Calculated properties

low-density a-InGaZnO<sub>4</sub> model with ρ = 4.75 g·cm⁻³, O atom (bonded to 1 Ga and 2 Zn; 3.86 Å from the defect) at an O vacancy holding two H (charge +2; as one H on metal and a hydroxyl; the missing O was bonded to 2 In and 1 Ga; nearest metals Ga at 1.7 Å, In at 2.0 Å, In at 2.4 Å, Ga at 3.3 Å and Zn at 3.8 Å)
functional: r²SCAN
remark: such values missed their lab check; a learned potential made the glass
electric quadrupole coupling constant C_Q of the O-17 nucleus: 5.49 MHz
electric field gradient asymmetry parameter: 0.26